- acetylacetonate (acac) adlayer on Al/Ni-terminated NiAl(110), 1.64 nm² cell, acac: acetylacetonate: rev-vdW-DF2 (remark: not checked against measurements) mean energy of formation per adspecies at a surface density of 4.3 nm⁻², relative to CH4(g), H2O(g) and H2(g) 4.57 eV
- gaseous Bi(NMe2)2⁺, cation of: bis(dimethylamido)bismuth: ωB97M-V//ωB97X-D3(BJ) GS spin multiplicity 1
- the reaction AlF3* → AlF2* + F* on Mo(110): RPBE//rev-vdW-DF2 (remark: this method puts whole depositions too far uphill) reaction energy for separately adsorbed reactants and products 0.48 eV
- near-interface V_As at the cation-terminated In0.5Ga0.5As(001)/Al2O3 interface, interface 2: lower cation-terminated In0.5Ga0.5As(001) against Al2O3, depth in In0.5Ga0.5As: 7.9 Å, nearest neighbors of site: 2 Ga + 2 In: DFT (r2SCAN) (remark: one site in one model; the same calculation in HSE06 missed its lab check) U_eff (q = +2) -0.48 eV, U_eff (q = +1) 1.28 eV, U_eff (q = 0) -0.07 eV
- AlB2-type vanadium diboride: DFT (PBEsol) (remark: not checked against measurements) spin-summed Fermi surface area 43.2 Å⁻², average Fermi velocity 5.53 ×10⁵ m/s, DOS at EF 0.406 states/(eV atom)
- wurtzite aluminium nitride in P6_3mc, Si interstitial, q = +2, defect density 1×10²⁰ cm⁻³, RTA at 300 K, without phonon-carrier scattering: HSE06 (partly with r²SCAN force constants) + T-matrix and Boltzmann transport (remark: the same calculation in r2SCAN missed its lab check on dopants that give free carriers; the defect's scattering is probably a little low; rough, as a distortion around the defect is nearly unstable) phonon frequency f_50 at 50% of the accumulated κph 4.4 THz, mean free path below which phonons carry 50% of the heat 190 nm
- wurtzite ZnO in P63mc, N on O's site, charge +1, spin 1, about C1 symmetry, nucleus: N with 4 Zn at 2.01 to 2.25 Å, part of the defect and with the most spin: hybrid DFT (HSE06) (remark: this charge is never the stable one) smallest-magnitude principal value of the ¹⁴N hyperfine tensor -19.2 MHz, ¹⁴N HFC principal value Aii (second largest in magnitude) 31.1 MHz, principal ¹⁴N hyperfine coupling constant of largest magnitude 34.3 MHz, core polarisation term of the ¹⁴N isotropic HFCC -35.3 MHz
- hydroxylated monoclinic ZrO2(-111) with 4.5 bridging OH nm⁻², (dimethylamino)trimethylsilane adsorbed, A = 1.33 nm² per cell: transition-state theory on rev-vdW-DF2//r²SCAN+rVV10 (remark: not checked against measurements; includes a rearrangement of the surface) Arrhenius desorption activation energy of the intact molecule at 250 °C 0.79 eV, log10 k_des (k_des in s⁻¹) for desorption of the intact molecule at 150 °C 9.6, log10 k_des (k_des in s⁻¹) for desorption of the intact molecule at 250 °C 11.5, log10 k_des (k_des in s⁻¹) for desorption of the intact molecule at 350 °C 12.7
- hydroxylated α-Al2O3(0001), with 15.3 bridging OH per nm², reaction O-H* + BCl3 → O-BCl2* + HCl (first ligand exchange), 1.37 nm² cell: HSE06-D3(BJ)//r²SCAN+rVV10 (remark: not checked against measurements; other bonds change too) energy change on going from the separated reactants to the separated products -0.80 eV, reaction energy excluding product desorption (separated reactants to adsorbed products) -1.49 eV, energy of desorption of the gaseous product 0.69 eV
- gas-phase dissociative ionization e⁻ + Si(NMe2)2(OMe) → Si(NMe2)2 + OCH3⁺ (rearranged) + 2 e⁻: B2GP-PLYP-D3(BJ)//ωB97X-D3(BJ) (remark: not checked against measurements) minimum energy thermochemically required for the reaction at 0 K 10.11 eV
- In-Zn-O in the amorphous phase (In:Zn at. ratio 1:2), Zn atom (bonded to 4 O; 2.54 Å from the defect) at an O vacancy (charge 0; the missing O was bonded to 1 In and 3 Zn; nearest metals In at 1.9 Å, Zn at 2.0 Å, Zn at 2.5 Å, Zn at 2.6 Å and Zn at 3.3 Å): HSE06 on r²SCAN geometries (remark: such values missed their lab check; a learned potential made the glass; the structure isn't a minimum in HSE06; includes a lasting rearrangement of the glass) ⁶⁷Zn C_Q 35.1 MHz
- wurtzite Al0.75Sc0.25N with Ga on 16.7% of the cation sites, stress-free, one quasi-random Al28Sc12Ga8N48 cell: r²SCAN+rVV10 ρ 3.833 g/cm3, effective frequency of polar phonons polarized perpendicular to c 607 1/cm, effective polar optical phonon frequency parallel to the c axis 512 1/cm
- sphalerite-structure GaN:(Li,Nb) with 12.5 at.% Li and 12.5 at.% Nb relative to all cations, fully relaxed, single Ga36Li6Nb6N48 SQS: DFT (LDA) (remark: not checked against measurements) energy relative to the wurtzite phase -44.4 meV per formula unit
- an interstitial O2 molecule in amorphous In-Zn oxide (In:Zn = 1:1), at a site beside a void where it rests at charge -1 as a superoxide ion, with O bonded to Zn at 1.99 Å, Zn at 2.09 Å, and O bonded to Zn at 2.32 Å, In at 2.41 Å, Fermi level at the conduction band minimum, against O2 gas: hybrid DFT (HSE06) (remark: a learned potential made the glass; not checked against measurements, and a related check on crystals missed; without dispersion; one site in one model) E_form, charge state -1 1.37 eV
- MoSe2 (4 ML, layer sequence AbA BcB AbA BcB), planes listed from the bottom, A/B/C for anions, doped via symmetric top and back gates, Fermi-Dirac smearing of 300 K, atomic coordinates frozen: r²SCAN+rVV10 (remark: not checked against measurements) fraction of free carriers localised on layer 3 from the bottom at an electron concentration of 1×10¹³ cm⁻² 0.36, fraction of free carriers localised on layer 4 from the bottom at an electron concentration of 1×10¹³ cm⁻² 0.16, fraction of free carriers localised on layer 1 from the bottom at an electron concentration of 3×10¹³ cm⁻² 0.29, fraction of free carriers localised on layer 2 from the bottom at an electron concentration of 3×10¹³ cm⁻² 0.21, fraction of free carriers localised on layer 3 from the bottom at an electron concentration of 3×10¹³ cm⁻² 0.27, fraction of free carriers localised on layer 4 from the bottom at an electron concentration of 3×10¹³ cm⁻² 0.23
- β-Ga2O3 in C2/m, Sn on Ga's site next to interstitial H, charge 0, at a 6-fold site of Ga, Cs symmetry, local vibrational mode: the highest of 3, an asymmetric Ga-H-Ga stretch: DFT (r2SCAN) mode kinetic energy fraction on the defect H 0.97
- gas-phase dissociative electron attachment e⁻ + AlMe3(PMe3) → AlMe2(PMe3) + CH3⁻: PBE0-D3(BJ)//ωB97X-D3(BJ) (remark: not checked against measurements) minimum energy thermochemically required for the reaction at 0 K 3.47 eV
- Ir(111) slab with a p(2×2) array of O adatoms in threefold fcc positions (¼ monolayer), C atom (in C3H9Si; bonded to 3 H and Si; one of 3 alike) of reacted SiHMe3 (split into C3H9Si (on O) and H (on O)), θ = 0.98 nm⁻²: r²SCAN ΔSCF on r²SCAN+rVV10 geometries (remark: its lab check passed, but had no case like this; other products may be lower) BE(C 1s) relative to the Fermi edge with single-line experimental calibration 283.51 eV
- amorphous oxide with a metal composition of In:Ga:Zn = 2:1:1, Ga atom (bonded to 4 O at 1.82 to 1.89 Å), pristine, quenched model 3: LAK on r²SCAN geometries (remark: such values missed their lab check; a learned potential made the glass) ⁷¹Ga C_Q 8.2 MHz
- the gas-phase ligand exchange Rh(CH2CHCHCH2)Cp + AlH3 → RhH(CH2CHCHCH2) + AlH2Cp: ωB97X-D3(BJ) ΔS_rxn at 298 K and 1 bar 50.3 J/(mol K), zero-point vibrational energy contribution to the heat of reaction 2.2 kJ mol⁻¹
- CaPtSb in Pnma, r2SCAN structure, axes b < a < c: r²SCAN + spin-orbit coupling ballistic conductance per unit area across the (111) plane 0.420 ×10¹⁵ S/m²
- surface reaction SiH2Cl2_ads → SiH2Cl_ads + Cl_ads on single-crystal Rh(111): harmonic transition-state theory on optB88-vdW//rev-vdW-DF2 (remark: the same calculation in rev-vdW-DF2 missed its lab check on barriers; it probably has a faster way to split; only an estimate, as no saddle converged; a reactant or product has no intact minimum) log10 of the backward rate constant in site⁻¹ s⁻¹ at 300 °C and unit coverages 0.3
- Al in Fm-3m, Fe on Al's site at the top of the slip by 1/6[11-2] on (111): PBEsol on r²SCAN geometries (remark: not checked against measurements; the reference site may not be converged; this method finds another magnetic state) E_seg at the site nearest the fault plane, negative for binding 0.134 eV, segregation energy at the lowest-energy site near the fault (negative = bound) -0.043 eV
- alpha-cristobalite SiO2 (101) surface carrying 4.9 × 10¹⁴ NH2/cm², band of the antisymmetric N-H stretch of weakly hydrogen-bonded NH2 bonded to Si (8 modes per cell), in-plane cell area of 1.6 nm²: r²SCAN+rVV10 (remark: such values missed their lab check in r2SCAN+rVV10; one of several forms of this termination) lowest harmonic normal-mode frequency within the band 3577 1/cm, ν̃_harm of the band's highest-wavenumber component 3612 1/cm
- bare Cu(111), ordered monolayer of the thiol C6H6S (R-SH → RS* + ½ H2, R = phenyl), 3.64 molecules per nm², 1 per cell: BEEF-vdW on rev-vdW-DF2 geometries (remark: not checked against measurements) work function of the bare surface 4.98 eV
- gas-phase reaction Si(NHiPr)(NMe2)3 → SiH(NMe2)3 + HN=CMe2: transition-state theory on ωB97M-V//PBE0-D3(BJ) (remark: not checked against measurements) lg(k∞/s⁻¹) at T = 200 °C -21.4, lg(k∞/s⁻¹) at T = 300 °C -15.4, lg(k∞/s⁻¹) at T = 400 °C -11.2
- gaseous MoBr, name: molybdenum monobromide: ωB97X-D3(BJ) zero point energy (ZPE) 0.017 eV, vibrational wavenumber in the harmonic approximation 276 1/cm
- CsCl-type CaPd in Pm-3m, r2SCAN structure: PBEsol + Boltzmann transport with a constant relaxation time (remark: the same calculation in r2SCAN missed its lab check on Hall coefficients for a constant mean free path) ordinary Hall coefficient R0 in the weak-field limit at 295 K (negative for electron-like carriers) -4.22 ×10⁻¹⁰ m³/C
- amorphous In2O3, O atom (of a hydroxyl; neighbours In at 2.20 Å (which has 5 O), In at 2.21 Å (5 O), In at 2.62 Å (6 O); H at 0.995 Å; 1.0 Å from the defect) at interstitial H (charge +1; as a hydroxyl; nearest metals In at 2.6 Å, In at 2.7 Å, In at 2.8 Å, In at 2.9 Å and In at 3.1 Å), spectral broadening 1 eV, measured ZnO peak used as the energy calibration standard: r²SCAN with half a core hole (remark: such values missed their lab check; a learned potential made the glass) E_onset (O K-edge, σ = 0.25 Mb) 532.64 eV, center of gravity of the O K-edge absorption from 528 to 548 eV 539.76 eV, energy position of peak 1 of 5 in the O K-edge X-ray absorption near-edge structure 534.5 eV, O K-edge NEXAFS peak energy (2nd peak out of 5) 536.8 eV, O K-edge XANES peak position (peak 3 of 5) 539.7 eV, O K-edge XANES peak energy (peak 4 of 5) 540.9 eV
- cleavage of chlorine from surface-bound SiHCl2, with SiHCl and Cl both staying adsorbed, on C54-TiSi2(111) terminated by silicon: optB88-vdW//rev-vdW-DF2 (remark: not checked against measurements) reaction energy for separately adsorbed reactants and products 0.01 eV
- interstitial C near the interface of SiO2 on the polar faces of 4H-SiC, 6.1 Å into the 4H-SiC from interface 2, the C face, (000-1), of 4H-SiC against SiO2, bonded to 1 C + 2 Si at charge +2, bonded to 4 Si at charge -2: hybrid DFT (HSE06) (remark: one site in one model; a lower state of another sort isn't counted; the defect moves or rebonds away from this site; this method missed its lab check; includes rebonding) vertical (-1 → -2) level relative to the valence band maximum of 4H-SiC 3.64 eV, E_rel (q: -1 → -2, after the vertical transition) 0.95 eV, vertical (-2 → -1) level relative to the valence band maximum of 4H-SiC 2.15 eV, E_rel (q: -2 → -1, after the vertical transition) 0.54 eV, ΔQ (-1/-2) 12.7 amu^½ Å
- fragmentation of an isolated RuO2(OH)2 molecule into RuO2(OH)⁻ and OH upon electron attachment: ωB97M-V//ωB97X-D3(BJ) (remark: not checked against measurements) minimum energy thermochemically required for the reaction at 0 K -0.22 eV